Within r2SCAN+rVV10, BaSb2Te4 (space group Pnma, no. 62) is found to have a computed energy gap of 0.6 eV.

Within r2SCAN meta-GGA, CsSrRu3RhAs4 (space group Pmm2, no. 25) is found to have a volume per atom of 22 A^3/atom.

AgCd2InS4 (space group Cm, no. 8) was studied in r2SCAN+rVV10, where its mass density equals 4.85 g/cm^3, its E_compound − E_competing phases equals 27 meV/atom and its E_coh equals 3.24 eV atom⁻¹.

Nb7Mo2O9 (space group P4/mmm, no. 123) was studied in r2SCAN meta-GGA, where its net magnetic moment μ equals 0.0 μ_B/atom.

A H interstitial defect in HgCd2F6 (space group Immm, no. 71) was studied in the study of a defect in HSE06 (with r2SCAN+rVV10's lattice and size correction), where its HSE06 formation energy of H_i⁺ at the VBM (H2 gas reference) equals -2.35 eV.

Al2HfO5 (space group Cmcm, no. 63) was studied in HSE06 hybrid DFT, where its computed smallest direct gap equals 6.84 eV, its mass density equals 5.87 g/cm^3 and its E_compound − E_competing phases equals 85 meV/atom.

Within HSE06+D3, K2NaGaAs2 (space group Ibam, no. 72) is found to have a computed smallest direct gap of 1.97 eV, a computed band gap including spin-orbit coupling of 1.91 eV, a mass density of 3.51 g/cm^3 and an E_compound − E_competing phases of -55 meV/atom. Experimentally, it has a density of 3.25 g/cm³ (X-ray density).

The (010) surface of CuGa2Al(NH3)Se5 (space group Pmn21) was studied in r2SCAN+rVV10, where its γ_surf equals 0.2 J/m².

An Al substitutional on Si in Si4TeSe7 (space group P2, no. 3) was studied in r2SCAN, against HSE06's band edges, where its acceptor transition level of the dopant relative to the valence-band maximum equals 0.77 eV and its energy separation between the deepest defect level and the nearest band edge equals 0.77 eV.

Within r2SCAN+rVV10, the (101) surface of In2Se2S (space group I41md) is found to have a γ_surf of 0.5 J/m².

Within r2SCAN+rVV10, Bi4As2S3 (space group P-3m1) is found to have a volume per atom of 26 A^3/atom.

Fe5Pt4Ge (space group P4/m, no. 83) was studied in r2SCAN meta-GGA, where its B_0 equals 200 GPa.